{"compound": "MgAu2Ga", "space_group": "Fm-3m", "method": "TM", "computed VBM–CBM gap [eV]": 0.00}
{"compound": "HfPtS4", "space_group": "P-3m1, No. 164", "method": "HSE06+D3", "computed VBM–CBM gap [eV]": 1.14}
{"compound": "InPO", "space_group": "C2/m, No. 12", "method": "GW (G0W0@r2SCAN)", "computed VBM–CBM gap [eV]": 1.28}
{"compound": "osmium(IV) chloride", "space_group": "Cmmm, No. 65", "system": "+2% biaxial strain in the (001) plane", "method": "rev-vdW-DF2", "computed VBM–CBM gap [eV]": 0.32}
{"compound": "ordered ZnS0.625Se0.25Te0.125", "space_group": "P3m1, No. 156", "system": "+0.75% biaxial strain in the (0001) plane", "method": "HSE06", "computed VBM–CBM gap [eV]": 1.22}
{"compound": "InAl4N2Sb3", "space_group": "R3m, No. 160", "method": "r2SCAN", "computed VBM–CBM gap [eV]": 0.00}
{"compound": "TlAlPAs", "space_group": "Cm, No. 8", "method": "vdW-DF2", "remark": "doubtful: the gap is so narrow that the bands may be crossed or inverted", "computed VBM–CBM gap [eV]": 0.04}
{"compound": "diiron silicide", "space_group": "P4/mmm, No. 123", "system": "no spin", "method": "r2SCAN", "computed VBM–CBM gap [eV]": 0.00}